At the r2SCAN+rVV10 level, a single Hf adatom on Al(100) shows a distance to the nearest Al atom (at the easiest hop's saddle) of 2.53 Å, a height above the clean surface's outermost atom (at the easiest hop's saddle) of 1.35 Å and a magnitude of its Hirshfeld spin moment (at the easiest hop's saddle) of 0.00 μB.